Simulation summary

With rev-vdW-DF2, we obtain for an ordered monolayer of the thiol C18H38S (R-SH → RS* + ½ H2, R = octadecyl) on adsorbate-free NiAl(110) (coverage 4.33 molecules nm⁻², 1 per surface cell) (remark: this kind of calculation missed its lab check) a molecular layer thickness, taken as the vertical distance from the uncoated surface's top atom to the layer's top atom, H not counted of 19.3 Å.

Calculations on an ordered monolayer of the alcohol C4H10O (R-OH → RO* + ½ H2, R = butyl) on bare Ag(111) (4.63 molecules per nm², 1 per cell) with rev-vdW-DF2 (remark: this kind of calculation missed its lab check) yield a molecular layer thickness, taken as the vertical distance from the uncoated surface's top atom to the layer's top atom, H not counted of 5.6 Å.